DFT results

PET-OMAD-S (machine-learned potential) predicts that NbVInC in P-3m1 has a bulk modulus of 148 GPa. DFT (r2SCAN) predicts that a (110) thin film of Cu2PdSc2 (about 12 Å thick (on the ordered crystal's own axes)) has a density of states within about 0.2 eV of the Fermi level of 0.565 states/eV per atom. HISS predicts that the (100) surface of AlBTa in No. 63 (4.9 Å film) (remark: doubtful: it includes the strain energy of another functional's geometry) has a surface energy of 3.18 J/m2. PET-MAD-S 1.6 (machine-learned potential) predicts that a substitutional Ge impurity at the Sn site (Ge_Sn) in AlAu2BaSn in No. 67 (1 in 6) has a substitution energy of 0.44 eV.